According to HSE06 on r2SCAN+rVV10 geometries, antipolar orthorhombic (Pbca) ZrO2 with Sc on 3.12% of the cation sites and V on 3.12% of the cation sites (stress-free, one quasi-random Zr30ScVO64 cell) (remark: not checked against measurements) has a computed E_gap (counting any defect levels) of 3.1 eV. According to r2SCAN with a full core hole, an O atom (neighbours Ga at 1.85 Å (which has 4 O), Ga at 1.92 Å (5 O), Ga at 1.95 Å (5 O)) in amorphous Ga2O3 (defect-free, quenched sample 8, 1 eV broadening, energy scale calibrated to ZnO's measured peak) (remark: such values missed their lab check; a learned potential made the glass) has a rising-edge energy at 0.25 Mb in the O K-edge absorption spectrum of 532.71 eV, an O K-edge XAS intensity-weighted average energy (IWAE, 528–548 eV) of 538.91 eV, a location of the 1st of 3 maxima in the O K-edge absorption cross-section of 535.5 eV, an absorption peak position E_peak at the O K edge (peak 2 of 3) of 540.1 eV and an energy of the 3rd of 3 absorption maxima at the oxygen K edge of 542.3 eV. At the LAK on r2SCAN geometries level, an O atom (neighbours In at 2.05 Å (which has 4 O), In at 2.09 Å (5 O), In at 2.10 Å (6 O); 2.91 Å from the defect) at an O vacancy (charge 0; the missing O was bonded to 4 In; nearest metals In at 1.9 Å, In at 2.1 Å, In at 2.3 Å, In at 2.8 Å and In at 3.9 Å) in a-In2O3 (remark: such values missed their lab check; a learned potential made the glass; the structure isn't a minimum in HSE06; it may ionize in a larger cell; the sign means little, as η is near 1) shows a ¹⁷O quadrupole coupling constant (C_Q) of -4.17 MHz and a η_Q of 0.92. At the optB88-vdW//rev-vdW-DF2 level, MoF6* dissociation to MoF5* + F* on CO/Mo(321) with 7.2 CO species/nm² (surface cell area 1.11 nm²) (remark: the same calculation in rev-vdW-DF2 missed its lab check on clean surfaces' barriers; the layer rearranges into a higher form than its reference, and a lower one may exist; an adsorbed state may be short-lived) shows an intrinsic activation energy of the surface step, from the adsorbed reactant of 0.15 eV. According to r2SCAN+rVV10//rev-vdW-DF2, the reaction CNH2* → NH2* + C* on Al/Ru-terminated RuAl(110) (remark: not checked against measurements; the slab's lower magnetic state isn't used) has an energy change of the surface reaction, each species adsorbed on its own of -0.08 eV. At the HSE06 level, an As dangling bond (backed by three Ga) with added Cl near the interface of HfO2 on GaAs(110) (1.1 Å into the GaAs from interface 2, the lower (110) face of GaAs against HfO2) (remark: one site in one model; one charge is only metastable; a lower structure may be missing; the passivant also bonds to other atoms; the passivant doesn't stay bonded at the defect; the defect moves or rebonds away from this site; a nearby site is lower; a lower state of another sort isn't counted; its depth differs with its charge; this method missed its lab check) shows a thermodynamic charge transition level ε(0/-1) referenced to the GaAs valence band maximum of -0.23 eV. According to HSE06 on r2SCAN+rVV10 geometries, tetragonal ZrO2:Ce (P42/nmc, Ce at 12.5% of cations) (epitaxially strained to the (001) plane of the polar phase at 0% biaxial strain, in its own lowest-energy orientation, single Zr28Ce4O64 SQS) (remark: the same calculation in r2SCAN+rVV10 missed its lab check) has a ΔE relative to the polar Pca2_1 film of 20.3 meV per formula unit. According to r2SCAN+rVV10, the etch step (*Si)2(*SiF)Si• + SF4(g) → (*Si)2(*SiF)SiF + SF3(g) (the dangling bond taking F from SF4) on (100) silicon with a 2×1 dimer reconstruction and every dimer atom singly F-terminated (1.18 nm² surface cell) (remark: not checked against measurements) has a reactant adsorption energy (negative if bound) of -0.47 eV and a final-state energy relative to the separated reactants (products still adsorbed) of -1.84 eV. According to RPBE//r2SCAN+rVV10, the reaction O(g) → O(surface) on O adsorbed on clean ZrN(100), coverage 14.3 nm⁻² (0.84 nm² surface cell) (remark: not checked against measurements; a rebuilt layer, which a real surface needn't reach; the slab may be too thin) has a mean reaction energy between zero coverage and this coverage of -6.13 eV. At the r2SCAN+rVV10 level, the reaction O-Cu(dmap)* + H2 → O-CuH* + Hdmap (co-reactant's ligand exchange; following O-H* + Cu(dmap)2 → O-Cu(dmap)* + Hdmap; the grafted Cu is bonded to one O and one OH of the surface; dmap = 1-dimethylamino-2-propoxo) on α-cristobalite SiO2(101) with 4.9 Q3 silanols (single Si-OH) per nm² (1.63 nm² surface cell) (remark: the reference surface relaxed to a lower form) shows a d(H–O) at the TS (bond formed) of 1.21 Å, a d(Cu–H) at the TS (bond formed) of 1.72 Å, a transition-state interatomic distance of the H–H bond broken in the reaction of 1.07 Å, a TS bond length of the Cu–O bond that is cleaved of 1.98 Å, a TS bond length of the Cu–N bond that is cleaved of 2.08 Å and a ν_i(TS), lower bound of 1223 cm-1. According to transition-state theory with Eckart tunneling on PBE0-D3(BJ)//ωB97X-D3(BJ), the vapor-phase conversion of SnCl2 and SiH2Cl2 into SnHCl and SiHCl3 by exchange of ligands (remark: not checked against measurements) has a common logarithm of the high-pressure limiting rate coefficient in cm³ molecule⁻¹ s⁻¹ at 100 °C of -22.0, a common logarithm of the high-pressure limiting rate coefficient in cm³ molecule⁻¹ s⁻¹ at 200 °C of -20.5, a common logarithm of the high-pressure limiting rate coefficient in cm³ molecule⁻¹ s⁻¹ at 300 °C of -19.5 and a common logarithm of the high-pressure limiting rate coefficient in cm³ molecule⁻¹ s⁻¹ at 400 °C of -18.8. At the RPBE//r2SCAN+rVV10 level, the reaction Al* + 3 HCl(g) + 2 N2H4(g) → Al vacancy holding 3 H + AlCl3(N2H4)2(g) at a top Al atom (originally bonded to 3 O) on clean (0001) facet of α-Al2O3 (1.37 nm² surface cell) (remark: not checked against measurements) shows a net reaction energy per atom removed of -3.25 eV. At the PBEsol level, C substituting for In (C_In) in w-InN (charge state +1, C relaxed off-center) (remark: from a small supercell, whose images affect the defect strongly; the host's gap nearly or wholly closes in this functional) shows a k_stretch(C–N) for the 3 nearest N neighbouring C or its starting site of 12.7 eV/Å² and a k_stretch(C–N) for the 4th closest N to C among those adjacent to it or to its initial site of -0.5 eV/Å². At the LAK ΔSCF on r2SCAN geometries level, an O atom (neighbours Zn at 1.95 Å (which has 4 O), Zn at 1.97 Å (4 O), Zn at 1.97 Å (4 O), Zn at 2.05 Å (6 O); 3.33 Å from the defect) at interstitial H (charge -1; as H on metal; nearest metals Zn at 1.6 Å, Zn at 1.9 Å, In at 2.2 Å, Zn at 3.0 Å and Zn at 3.1 Å) in amorphous InZnO_x (In/Zn = 1/3) (remark: not checked against measurements; a learned potential made the glass; usually not the lowest form at this charge; without the cell's charged background, about 0.2 eV higher per unit of positive charge) shows an O 1s binding energy relative to the average for oxygen in the defect-free film of -0.44 eV. According to rev-vdW-DF2, Ru(chd)(CO)3 adsorbed on Ru(10-15) precovered with 5.9 CO per nm² (1.69 nm² cell, chd: 1,3-cyclohexadiene) (remark: this method missed its lab check on clean surfaces) has an adsorbate binding energy (negative = attractive) of -3.89 eV. At the PBE0-D3(BJ)/SMD//B3LYP-D4 level, aqueous-phase scission of the indium–nitrogen bond in In(OH)F(H2O)-NHIn(OH)2(H2O) (a molecular model for InN) by the HF2⁻ ion (3 extra explicit H2O, [etchant] = 1 M, incoming ligand coordinates to the metal first) (remark: this method missed its lab check; includes the metal's uptake of water; the metal may hold too few waters; forms with a further bridge, which can be much lower, were left out) shows a ΔG of the product complex vs. separated reactants (25 °C) of -49.6 kJ mol⁻¹. At the ωB97M-V/C-PCM//B3LYP-D4 level, the Si–N bond-breaking reaction between H2PO4⁻ and a cluster mimicking silicon nitride (Si(NHSiH3)2(NH2)-NH2) under aqueous conditions (3 extra explicit H2O, [etchant] = 1 M, associative pathway) (remark: this method missed its lab check; the change with temperature is unreliable; ωB97M-V's Si-N barriers are far below those from measured etch rates) shows a decadic logarithm of the Eyring–Polanyi rate per bond in s⁻¹ at 80 °C with etchant at 1 mol dm⁻³ of 3.3 and a decadic logarithm of the Eyring–Polanyi rate per bond in s⁻¹ at 160 °C with etchant at 1 mol dm⁻³ of 3.3. At the RPBE on rescaled r2SCAN geometries level, a free-standing (10-11) slab, 1.07 nm thick, of VSi2 in P6222 (atomic layers: 23, termination: Si on both faces, as-cut spacing to next Si layer: 0.60 Å) (remark: functionals differ widely on its moments) shows a max. site magnetic moment of 0.00 Bohr magnetons. At the ωB97M-V/SMD//B3LYP-D4 level, aqueous-phase scission of the silicon–oxygen bond in SiF3-OSi(OH)3 (a molecular model for SiO2) by the HF2⁻ ion (4 extra explicit H2O, [etchant] = 1 M, associative pathway) (remark: this method missed its lab check; in ωB97M-V/SMD it lies below a neighboring minimum, so is no barrier from that side) shows an activation free energy ΔG‡ from the isolated reactants to TS1 at 25 °C (H transfer with formation of the Si-F bond) of 5.8 kJ mol⁻¹ and a Gibbs energy ΔG of transition state 3 (hydrogen transfer step) with respect to infinitely separated reactants at 25 °C of -45.0 kJ mol⁻¹. At the HSE06 at r2SCAN's lattice level, the Si–vacancy complex (Si_In–V_In) in zinc-blende InP (charge -1, C1 symmetry, local vibrational mode: the highest of 7, mainly a stretch of P-Si) shows a harmonic frequency calculated in the 64-atom host supercell with one k-point of 456 cm-1. According to r2SCAN, an In atom (bonded to 6 O at 2.09 to 2.30 Å) in amorphous InZnO_x (In/Zn = 1/2) (undefected host, quenched structure no. 4) (remark: such values missed their lab check, which had only other elements; a learned potential made the glass) has a ¹¹⁵In quadrupolar coupling constant C_Q of -154 MHz and a η_Q of 0.71. At the r2SCAN on r2SCAN+rVV10 geometries level, a freestanding (101)-oriented tetragonal ZrO2 (P42/nmc) thin film with a thickness of 6 cation layers (indexed using lattice parameters 3.6, 3.6 and 5.2 Å, nothing adsorbed, 1 Zn-for-Zr substitution(s) with 1 O vacancy per 45 Å² cell, dopants at the film center) (remark: not checked against measurements; the doped film is only metastable; includes a rearrangement of a face) shows a ΔE_sol for host + wurtzite ZnO → doped host + monoclinic ZrO2 of 1.645 eV per Zn and a magnitude of the dopant-induced change in the vacuum potential step across the slab of 0.29 eV. At the rev-vdW-DF2 level, SiH3SiHSiH3 on Si-terminated NbSi2(10-12) with a preadsorbed CH3O density of 7.8 × 10¹⁴ cm⁻² (surface cell area 1.53 nm²) (remark: this method missed its lab check on clean surfaces; the surface itself rearranges; the layer rearranges into a higher form than its reference, and a lower one may exist; an adsorbed state may be short-lived) shows an adsorption energy penalty vs. the clean surface (positive = weaker binding) of 2.29 eV. According to r2SCAN, an O atom (bonded to 4 In; to 3 In without the defect; 3.98 Å from the defect) at an O vacancy with one H 3.6 Å away (charge -1; as H on metal; the missing O was bonded to 3 In and 1 Zn; the metals nearest to the vacant site are In at 1.7 Å, In at 2.0 Å, In at 2.3 Å, In at 3.5 Å and In at 3.9 Å) in amorphous 10:1:1 indium-gallium-zinc oxide (remark: not checked against measurements; a learned potential made the glass; it may ionize in a larger cell; metals trap two of the electrons, and in HSE06 such forms are almost never as stable as charge +1; without the cell's charged background, about 0.2 eV higher per unit of positive charge; with the core hole its sign may differ) has an initial-state chemical shift of the O 1s binding energy from its mean in the defect-free film of 0.02 eV and an initial-state contribution to the O 1s binding energy shift, referenced to the same atom with no defect present of 0.03 eV.